Calculated properties

Ga2Al4N5As (space group Cm) / GGA-PBEsol / E_form -0.9 eV atom⁻¹
La3NbO7 (space group Pnma) / vdW-DF (remark: doubtful: it includes the strain energy of another functional's geometry) / E_form -3.6 eV atom⁻¹
ReMo2PtSe8 (space group P2/m) / rev-vdW-DF2 / E_form -0.2 eV atom⁻¹
Lu2TiNbO7 (space group Cm) / r²SCAN / E_form -3.4 eV atom⁻¹
GeBi4S7 (space group Cm) / rev-vdW-DF2 / E_form -0.4 eV atom⁻¹
BiGaTe3 (space group R3m) / MS-PBEl / E_form 0.0 eV atom⁻¹
ScNbInC (space group P-3m1) / OFR2 / E_form -0.6 eV atom⁻¹
NbZrB2 (space group Amm2) / RPA@r²SCAN / E_form -0.8 eV atom⁻¹
Sc2AgLi (space group Cmcm) / WC (remark: doubtful: it includes the strain energy of another functional's geometry) / E_form -0.1 eV atom⁻¹
TaAg3 (space group P4/nmm) / OFR2 (remark: doubtful: it includes the strain energy of another functional's geometry) / E_form 0.1 eV atom⁻¹
Y2Zr6SO (space group Fm-3m) / TM (remark: doubtful: it includes the strain energy of another functional's geometry) / E_form -0.9 eV atom⁻¹
Al3SbAs2 (space group P-3m1), P-3m1 order with 17% unlike pairs / GGA-PBEsol / E_form -0.1 eV atom⁻¹
KTi2PbO6 (space group C2/c) / GGA-PBEsol / E_form -2.4 eV atom⁻¹
SrCu2S2 (space group I4/mmm) / optB88-vdW / E_form -1.1 eV atom⁻¹
CrPt6Tl (space group P4/mmm) / SevenNet-l3i5 (machine-learned potential) / E_form -0.2 eV atom⁻¹
CsRb2I3Br6 (space group C2/m) / mBEEF (remark: doubtful: it includes the strain energy of another functional's geometry) / E_form -1.2 eV atom⁻¹